* wolframite-type ScNbO₄ in P2/c, monoclinic, Sc-site Zr (Zr_{Sc}): r²SCAN with HSE06 band edges (remark: further charges may be stable) number of unpaired electrons per defect of charge +1 0.00, number of unpaired electrons per defect of charge 0 1
* TeSe in P1, triclinic, Se-site F (F_{Se}), 1a (0.5, 0.23, 0.68): r²SCAN+rVV10 with HSE06 band edges (+1/0) defect level above the top of the valence band 0.45 eV, donor ionization energy (+1/0) 0.57 eV, acceptor ionization energy (0/−1) 0.53 eV, (0/−1) defect level below the bottom of the conduction band 0.48 eV
* LaNiSi2 in Cmcm: r2SCAN cell volume per atom 18.0 Å³/atom
* Li2CdSiS4 in Pmn21, Mg on Li's site: r²SCAN with HSE06 band edges (remark: further charges may be stable) number of unpaired electrons per defect of charge +1 0.00, number of unpaired electrons per defect of charge 0 1
* Sr₂Hf₃O₈ in C2/m, monoclinic, native Sr interstitial (Srᵢ): r²SCAN with HSE06 band edges (remark: further charges may be stable) no-phonon line energy for hole trapping by the defect in charge state +1 4.86 eV, dFC (hole capture, initial charge state +1) 1.30 eV, average vibrational quantum for hole capture by a center of charge +1 58 meV, lower bound on the Huang–Rhys factor S for hole capture in charge state +1 22.6, classical barrier for nonradiative hole capture in charge state +1 2.43 eV, luminescence band maximum for radiative capture of a hole by the defect with charge +1 3.56 eV
* Ag₂Ti₄O₉ in C2/m, monoclinic, Ag-on-Ti antisite defect (Ag_{Ti}), Wyck. 4i, x/a = 0.3, y/b = 0, z/c = 0.61: HSE06 (−2/−3) defect level above the top of the valence band 0.83 eV, (−2/−3) defect level below the bottom of the conduction band 2.34 eV
* (100) Ca₄ZnGa₃ surface in Pmm2, orthorhombic, top layer Ca₂ZnGa, then Ca₂Ga₂ and, on the other side, top layer Ca₂Ga₂, then Ca₂ZnGa: r2SCAN average surface formation energy 0.78 J m-2, average of the principal surface stresses (mean of both faces, tension positive) -0.1 N/m
* Ag₂BiO₃ in Pnn2, orthorhombic, O-site N (N_{O}), 4c position, (x, y, z) = (0.2, 0.82, 0.82): HSE06 (+2/−1) defect level above the top of the valence band 0.39 eV, (+2/−1) defect level below the bottom of the conduction band 1.19 eV
* (101) CO₂ surface in P4₂/mnm, tetragonal, top layer O, then C: r²SCAN+rVV10 computed surface band gap 7.19 eV
* h-BN, Be-B pair (Be_{B}–B_{N}): HSE06 acceptor ionization energy (0/−1) 2.93 eV, (0/−1) defect level below the bottom of the conduction band 2.62 eV, (−1/−2) defect level above the top of the valence band 4.37 eV, (−1/−2) defect level below the bottom of the conduction band 1.19 eV
* NbS₂F₂ in P1̄, triclinic: r²SCAN+rVV10 layer thickness between outermost atomic planes 4.07 Å, stacking period per layer in the parent crystal 5.99 Å, d_min (interlayer, atom to atom) 3.16 Å
* TaSb in P4/nmm, tetragonal: r²SCAN+rVV10 computed E_gap 0.00 eV
* TiSb₂ in I4/mcm, tetragonal, Sb_Ti–Ti_Sb double antisite, charge: 0: r2SCAN site-exchange energy for two neighboring atoms 3.82 eV
* (100) SrGe₂O₅ surface in P1̄, triclinic, top layer O, then Sr: r2SCAN surface energy γ 0.92 J m-2
* (101) L-Mg₂NF surface, top layer F, then Mg: r2SCAN depth of empty surface states below the conduction band minimum 0.61 eV, average surface stress (fxx + fyy)/2 (positive in tension) 1.8 N/m
* Gd₂Sn₂O₇ in Fd3̄m, cubic, neutral Sn vacancy (V_{Sn}), Sn-rich chemical potentials: r2SCAN formation enthalpy 11.09 eV
* (010) ordered RuSe₀.₅S₁.₅ surface in P2₁, monoclinic, top layer SeS, then 2 Ru and, on the other side, top layer 2 S, then 2 Ru: r2SCAN average surface formation energy 1.17 J m-2, occupied surface-state level above the bulk VBM 0.21 eV, average of the principal surface stresses (mean of both faces, tension positive) 0.3 N/m
* (111) BaSrCa₂Se₄ surface in P2/m, monoclinic, top layer BaSrCa₂Se₄, then BaSrCa₂Se₄: r²SCAN+rVV10 average surface stress (fxx + fyy)/2 (positive in tension) 0.9 N/m
* Ca₃Rh₈B₆ in Fmmm, orthorhombic, dilute Mn dopant: r2SCAN (remark: it replaces Ca; with a chemical potential of -1.84 eV for the replaced atom) E_sol relative to the pure solute element 0.07 eV
* (331) cubic K₂MnF₆ surface, top layer half a plane of F, then half a plane of KF, half a plane of Mn, half a plane of KF, 2 F, half a plane of F and KF: r²SCAN+U displacement of surface fluorine atoms away from the middle of the slab -0.08 Å
* BaZnGeSe4 in Ama2, (100) surface, ending in half a plane of Ba over Se, from the bulk band edges: HSE06 conduction band minimum below the vacuum level 2.14 eV
* ordered InAs₀.₅P₀.₅ in P4̄m2, tetragonal, P-site O (O_{P}): HSE06 (+1/0) defect level above the top of the valence band 0.88 eV, donor ionization energy (+1/0) 0.00 eV
* GaN, Be-Al pair (Be_{Ga}–Al_{Ga}): HSE06 binding energy for Fermi energy at the valence band edge (positive means attraction) 0.00 eV, binding energy for Fermi energy at mid-gap (positive means attraction) -0.02 eV, binding energy for Fermi energy at the conduction band edge (positive means attraction) -0.02 eV, binding energy for neutral defects (positive means attraction) 0.00 eV
* (010) TlPbI₃ surface in Cmcm, orthorhombic, top layer half a plane of Tl, then 2 I, from the bulk band edges: HSE06 conduction band minimum below the vacuum level 3.04 eV